Calculated properties

Boltzmann equation in the hybrid HSE06 gives Mg₃WN₄ (#31) a fraction of the lattice thermal conductivity due to wave-like tunneling at 300 K with the HSE06 hybrid functional of 0.67 %, a κ_L,max/κ_L,min at 300 K (HSE06, BTE) of 1.29, a min. principal κ_L (300 K, BTE, HSE06) of 30.37 W m-1 K-1, a HSE06 average phonon linewidth-to-frequency ratio at 300 K of 0.7 % and an average lattice thermal conductivity at 300 K from the Boltzmann transport equation (HSE06) of 35.53 W m-1 K-1.

Boltzmann equation in the hybrid HSE06 gives BaCuScS₃ (#63) a fraction of the lattice thermal conductivity due to wave-like tunneling at 300 K with the HSE06 hybrid functional of 6.09 %, a κ_L,max/κ_L,min at 300 K (HSE06, BTE) of 1.89, a min. principal κ_L (300 K, BTE, HSE06) of 2.16 W m-1 K-1, a HSE06 average phonon linewidth-to-frequency ratio at 300 K of 2.4 % and an average lattice thermal conductivity at 300 K from the Boltzmann transport equation (HSE06) of 2.90 W m-1 K-1.